Calculated properties

CoY<sub>3</sub>O<sub>6</sub> in Cmc2<sub>1</sub>, gap: G0W0, wavelength: 193, period: 100, width: 30, height: 150 / r2SCAN with the gap of VASP's G0W0@r2SCAN, with independent particles / optical constant n of the film at a wavelength of 193 nm: 2.05 / film k at 193 nm: 0.39
Sb<sub>2</sub>TeI in R-3m, gap: own, wavelength: 193, period: 100, width: 30, height: 150 / r2SCAN+rVV10, with independent particles / optical constant n of the film at a wavelength of 193 nm: 0.93 / film k at 193 nm: 1.48
ScSbO<sub>4</sub> in Cmmm, gap: G0W0, wavelength: 193, period: 100, width: 30, height: 150 / r2SCAN+rVV10 with the gap of G0W0@r2SCAN, with independent particles / optical constant n of the film at a wavelength of 193 nm: 2.29 / film k at 193 nm: 0.16
Ru2Al3 in I4/mmm, gap: HSE06, wavelength: 193, period: 100, width: 30, height: 150 / r2SCAN, with independent particles / optical constant n of the film at a wavelength of 193 nm: 2.60 / film k at 193 nm: 2.16
NaI<sub>3</sub>O<sub>8</sub> in P-4, gap: HSE06, wavelength: 193, period: 100, width: 30, height: 220 / r2SCAN with the gap of HSE06, with independent particles / optical constant n of the film at a wavelength of 193 nm: 2.27 / film k at 193 nm: 1.15
stoiberite (V<sub>2</sub>Cu<sub>5</sub>O<sub>10</sub>), gap: own, wavelength: 193, period: 100, width: 30, height: 150 / r2SCAN+U, with independent particles / optical constant n of the film at a wavelength of 193 nm: 1.55 / film k at 193 nm: 1.13
CdLa<sub>2</sub>Ge<sub>3</sub> in Pnma, gap: HSE06, wavelength: 193, period: 100, width: 30, height: 150 / PBEsol, with independent particles / optical constant n of the film at a wavelength of 193 nm: 1.06 / film k at 193 nm: 2.21
Zn2SiS4 in I-4, gap: G0W0, wavelength: 193, period: 100, width: 30, height: 150 / r2SCAN with the gap of G0W0@r2SCAN, with independent particles / optical constant n of the film at a wavelength of 193 nm: 3.25 / film k at 193 nm: 1.35
V<sub>2</sub>Ti<sub>3</sub>Ge<sub>3</sub> in P6<sub>3</sub>/mcm, gap: HSE06, wavelength: 193, period: 100, width: 30, height: 150 / r2SCAN, with independent particles / optical constant n of the film at a wavelength of 193 nm: 2.16 / film k at 193 nm: 2.28
GeSiS<sub>3</sub> in P2<sub>1</sub>/c, gap: HSE06, wavelength: 193, period: 100, width: 30, height: 300 / r2SCAN with the gap of HSE06, with independent particles / optical constant n of the film at a wavelength of 193 nm: 2.55 / film k at 193 nm: 1.72
FeHoC<sub>2</sub> in Amm2, gap: HSE06, wavelength: 193, period: 100, width: 30, height: 150 / PBEsol, with independent particles / optical constant n of the film at a wavelength of 193 nm: 1.91 / film k at 193 nm: 1.68
In<sub>2</sub>IrLa in Cmcm, gap: HSE06, wavelength: 193, period: 100, width: 30, height: 150 / PBEsol, with independent particles / optical constant n of the film at a wavelength of 193 nm: 1.34 / film k at 193 nm: 2.10
MgMo2O4 in Fd-3m, gap: own, wavelength: 193, period: 100, width: 30, height: 150 / r2SCAN+U, with independent particles / optical constant n of the film at a wavelength of 193 nm: 2.72 / film k at 193 nm: 0.49
V<sub>2</sub>SrO<sub>5</sub> in Pmmn, gap: G0W0, wavelength: 193, period: 100, width: 30, height: 150 / r2SCAN+U with the gap of VASP's G0W0@r2SCAN, with independent particles / optical constant n of the film at a wavelength of 193 nm: 2.57 / film k at 193 nm: 0.88
Fe<sub>3</sub>ScSi<sub>2</sub> in Pmmn, gap: HSE06, wavelength: 193, period: 100, width: 30, height: 150 / r2SCAN, with independent particles / optical constant n of the film at a wavelength of 193 nm: 1.80 / film k at 193 nm: 1.97
Th3SiBi2 in Fddd, gap: HSE06, wavelength: 193, period: 100, width: 30, height: 150 / r2SCAN, with independent particles / optical constant n of the film at a wavelength of 193 nm: 1.09 / film k at 193 nm: 2.60